DFT results

With r²SCAN+U, we obtain for V$_{2}$NiO$_{6}$ [C2/m] a density of 4.29 g/cm³ and an energy above competing phases of 11 meV/atom. With r²SCAN+rVV10, we obtain for InK$_{2}$RbAs$_{2}$ [Pbcm] a density of 3.54 g/cm³, an energy above competing phases of 0 meV/atom and a cohesive energy of 2.51 eV/atom. With r²SCAN+rVV10, we obtain for KAu8Ga14 [P-3m1] a density of 9.34 g/cm³, an energy above competing phases of 38 meV/atom, a cohesive energy of 3.41 eV/atom and a states at Fermi level of 0.29 per eV per atom. With DFT-r2SCAN, we obtain for NbTi$_{4}$C$_{3}$N$_{2}$ [I4/mmm] a density of 5.71 g/cm³, an energy above competing phases of 23 meV/atom, a cohesive energy of 7.06 eV/atom and a states at Fermi level of 0.35 per eV per atom.